cubic antiperovskite Sr₃AsN / r²SCAN+rVV10 / mean electron mass 0.36 electron masses
SnHfF₆ (space group P2/c, No. 13) / r²SCAN+rVV10 / mean electron mass 1.20 electron masses
RbLuSe₂O₆ (space group P6₃mc, No. 186) / r²SCAN / mean electron mass 1.60 electron masses
YNb2O5N (space group P1) / r²SCAN / mean electron mass 6.30 electron masses
Hf₂MgO₅ (space group Cmcm, No. 63) / r²SCAN / mean electron mass 0.65 electron masses
SrTlIO₆ (space group P312, No. 149) / r²SCAN / mean electron mass 0.46 electron masses
Cu₂FrCl₃ (space group Cmcm, No. 63) / r²SCAN+rVV10 / mean electron mass 0.39 electron masses
C₇H₄S₃ (space group C2/c, No. 15) / r²SCAN+rVV10 / mean electron mass 8.40 electron masses